Computed values

According to rev-vdW-DF2, an ordered monolayer of the phosphonic acid C4H11O3P (R-PO(OH)2 → RPO3H* + H*, R = butyl, H* on a surface anion) on bare rutile TiO2(110) (remark: not checked against measurements; sensitive to the slab's thickness; a small difference, which magnifies errors; at one density or more, not every molecule is bonded to the surface; at one density or more, protons moved, so the layer isn't quite the equation's product) has a differential reaction energy per molecule from 3.49 to 5.23 molecules/nm² (negative = favorable) of -1.2 eV.